r2SCAN run on amorphous In-Ga-Zn-O (In:Ga:Zn = 1:2:1), O atom (neighbours Ga at 1.94 Å (which has 5 O), Zn at 2.02 Å (4 O), Ga at 2.03 Å (4 O), In at 2.31 Å (4 O); 1.83 Å from the defect) at an O vacancy holding one H (charge 0; as H on metal; the missing O was bonded to 1 In and 2 Ga; nearest metals In at 1.5 Å, Ga at 1.8 Å, Zn at 2.3 Å, Ga at 2.8 Å and Zn at 3.7 Å) (remark: not checked against measurements; a learned potential made the glass; this form is never the stable one in HSE06) finished: isotropic ¹⁷O hyperfine constant a_iso = -41.0 MHz, oxygen-17 principal hyperfine parameter A of smallest magnitude = -27.3 MHz, principal ¹⁷O hyperfine coupling constant of intermediate magnitude = -27.4 MHz, ¹⁷O hyperfine coupling Azz (largest-magnitude principal value) = -68.2 MHz
r2SCAN-D4//ωB97X-D3(BJ) run on gaseous SiMe2(NH2)2, name: diaminodimethylsilane (remark: not checked against measurements) finished: IP_vert = 8.55 eV, adiabatic ionization energy = 8.06 eV